Compound & Symmetry & Functional & L* & Colour parameter a* & Colour coordinate b* & CIELAB chroma \\
\hline
Y$_2$IrPt$_3$Al$_4$ & P-4m2, No. 115 & DFT-r2SCAN & 79 & 1 & 6 & 6 \\
BaSrGa$_2$Ge$_2$ & P6$_3$/mmc, No. 194 & DFT-r2SCAN & 71 & -2 & 5 & 5 \\